Computed values

formula & symmetry & case & theory & remark & result \\
\hline
monoclinic gallium(III) oxide & - & zinc incorporated on the gallium sublattice, Ga site with O coordination number 4 and average bond distance 1.84 Å, supercell moment 2 μB for charge +1, 1 μB for charge 0, metastable atomic arrangement for charge 0 & HISS & such values missed their lab check & luminescence band width at 0 K for capture of an electron by the defect with charge +1 0.61 eV \\
anatase titanium dioxide & I4$_{1}$/amd & chromium incorporated on the titanium sublattice, total spin moment of 1 μB in the +1 charge state and 2 μB in the 0 charge state & HSE & such values missed their lab check & luminescence band width at 0 K for capture of an electron by the defect with charge +1 0.57 eV \\
alpha-aluminum oxide & - & oxygen divacancy, total spin moment of 1 μB in the -1 charge state and 0 μB in the -2 charge state & DD-r2SCAN & such values missed their lab check & emission linewidth at 0 K for hole capture by the -2 charge state 0.64 eV \\
4H-silicon carbide & - & gallium incorporated on the silicon sublattice next to vanadium incorporated on the silicon sublattice, hk configuration on Si sites, total magnetic moment 1 μ_B for q = -1 and 2 μ_B for q = -2 & HISS & the pair isn't bound at some charges; such values missed their lab check & luminescence band width at 0 K for capture of an electron by the defect with charge -1 0.46 eV; emission linewidth at 0 K for hole capture by the -2 charge state 0.46 eV \\